First-principles data

Crystal  Symmetry  Case  Functional  Remark  Result
RuCoNi2  R-3m  (10-10) surface, 5.9 Å film  hybrid DFT (HSE06)  -  electronic DOS in a window of about ±0.2 eV centered on the Fermi energy 0.263 states/eV per atom; electron spin polarization in an energy window around E_F -19.67 %; largest on-site spin moment 2.245 μ_B
CaIn₂Ni₂ (010)  C2/m  film thickness 11.9 Å  DFT (r2SCAN)  -  electronic DOS in a window of about ±0.2 eV centered on the Fermi energy 0.690 states/eV per atom
AlAuScZn (110)  F4̄3m  film thickness 4.5 Å  optB88-vdW  -  electronic DOS in a window of about ±0.2 eV centered on the Fermi energy 0.898 states/eV per atom
GaMnNi₃ (110)  C2/c  film thickness 7.8 Å  DFT (PBEsol)  -  electronic DOS in a window of about ±0.2 eV centered on the Fermi energy 0.888 states/eV per atom; electron spin polarization in an energy window around E_F -6.97 %; largest on-site spin moment 3.489 μ_B
Al₃CoNi₃ (100)  Imm2  film thickness 6.6 Å  DFT (r2SCAN)  doubtful  electronic DOS in a window of about ±0.2 eV centered on the Fermi energy 0.665 states/eV per atom
AgNi₂Sn₄ (0001)  R3̄m  film thickness 8.8 Å  hybrid DFT (HSE06)  -  electronic DOS in a window of about ±0.2 eV centered on the Fermi energy 0.564 states/eV per atom
Al₆CuPt₃ (112̄0)  P3m1  film thickness 4.2 Å  HSE03  doubtful  electronic DOS in a window of about ±0.2 eV centered on the Fermi energy 0.367 states/eV per atom
Ca₂In₃  Fdd2  -  DFT (PBEsol)  -  electronic DOS in a window of about ±0.2 eV centered on the Fermi energy 0.470 states/eV per atom; Hill shear modulus 23.70 GPa; aggregate Young's modulus Y (VRH) 59.46 GPa; Poisson's ratio (Voigt–Reuss–Hill average) 0.254; speed of sound (longitudinal, polycrystalline) 3.736 km/s; S-wave velocity of the polycrystalline material 2.145 km/s
SbTi₅  Cmmm  -  DFT (PBEsol)  -  electronic DOS in a window of about ±0.2 eV centered on the Fermi energy 1.166 states/eV per atom
InPd₂Sr  R3̄m  -  mBEEF  -  electronic DOS in a window of about ±0.2 eV centered on the Fermi energy 0.483 states/eV per atom
LaSe₅Y₄ (112̄0)  R3̄m  film thickness 8.1 Å  TM  -  electronic DOS in a window of about ±0.2 eV centered on the Fermi energy 0.659 states/eV per atom
AuPt₂ (100)  I4/mmm  film thickness 4.2 Å  hybrid DFT (HSE06)  -  electronic DOS in a window of about ±0.2 eV centered on the Fermi energy 0.929 states/eV per atom
IrNiO₄  -  (010)-oriented slab, film thickness ca. 12 Å, Miller indices {110} in the underlying tetragonal lattice, N substitution at the outermost O positions  DFT (r2SCAN)  -  electronic DOS in a window of about ±0.2 eV centered on the Fermi energy 0.452 states/eV per atom; electron spin polarization in an energy window around E_F 18.65 %; largest on-site spin moment 1.433 μ_B
mitrofanovite Pt₃Te₄ (112̄0)  -  film thickness 6.0 Å  DFT (r2SCAN)  -  electronic DOS in a window of about ±0.2 eV centered on the Fermi energy 0.543 states/eV per atom
AgFeSc₂ (110)  P4/mmm  film thickness 4.4 Å  hybrid DFT (HSE06)  doubtful  electronic DOS in a window of about ±0.2 eV centered on the Fermi energy 0.920 states/eV per atom
Ca₂Cu₄GeSi (101̄0)  P3̄m1  film thickness 10.6 Å  PBEsol+D3  doubtful  electronic DOS in a window of about ±0.2 eV centered on the Fermi energy 0.455 states/eV per atom
P₄Sn₃ (112̄0)  R3̄m  film thickness 4.1 Å  DFT (r2SCAN)  doubtful  electronic DOS in a window of about ±0.2 eV centered on the Fermi energy 0.364 states/eV per atom
CoNi₂Pt (100)  I4/mmm  film thickness 3.6 Å  optB88-vdW  -  electronic DOS in a window of about ±0.2 eV centered on the Fermi energy 1.532 states/eV per atom; electron spin polarization in an energy window around E_F -68.68 %; largest on-site spin moment 1.959 μ_B
MgPd₄Sc₂Sn  R3̄m  -  vdW-DF2  -  electronic DOS in a window of about ±0.2 eV centered on the Fermi energy 0.440 states/eV per atom
LaFe2PN  Cmcm  -  DFT (PBEsol)  -  electronic DOS in a window of about ±0.2 eV centered on the Fermi energy 0.657 states/eV per atom; Hill shear modulus 100.5 GPa; aggregate Young's modulus Y (VRH) 256.6 GPa; Poisson's ratio (Voigt–Reuss–Hill average) 0.277; speed of sound (longitudinal, polycrystalline) 6.588 km/s; S-wave velocity of the polycrystalline material 3.660 km/s
N₂TaY (101̄0)  R3̄m  film thickness 3.7 Å  BLYP  doubtful  electronic DOS in a window of about ±0.2 eV centered on the Fermi energy 0.383 states/eV per atom
AuGa₃Rh  C2/m  -  optB88-vdW  -  electronic DOS in a window of about ±0.2 eV centered on the Fermi energy 0.369 states/eV per atom
CoFe  Pm-3m  (110) surface, 7.9 Å film  hybrid DFT (HSE06)  -  electronic DOS in a window of about ±0.2 eV centered on the Fermi energy 0.241 states/eV per atom; electron spin polarization in an energy window around E_F 24.27 %; largest on-site spin moment 3.362 μ_B
AlIr₂W (110)  P4/mmm  film thickness 6.0 Å  HSE12s+SOC  -  electronic DOS in a window of about ±0.2 eV centered on the Fermi energy 0.534 states/eV per atom